DFT results

* a-InGaZnO4 (low density, 5.24 g/cc), O atom (bonded to 1 Ga and 2 Zn; to 1 In, 1 Ga and 1 Zn without the defect; 3.25 Å from the defect) at interstitial H (charge +1; as a hydroxyl; nearest metals Zn at 2.6 Å, Zn at 2.6 Å, In at 2.8 Å, In at 2.9 Å and Ga at 3.2 Å): r2SCAN meta-GGA (remark: not checked against measurements; a learned potential made the glass; without the cell's charged background, about 0.2 eV higher per unit of positive charge; with the core hole its sign may differ) O 1s XPS binding energy shift (initial-state approximation) referenced to the mean of all O sites in the defect-free film -0.14 eV, ΔEB(O 1s, initial state) with respect to the same site in the defect-free cell 0.35 eV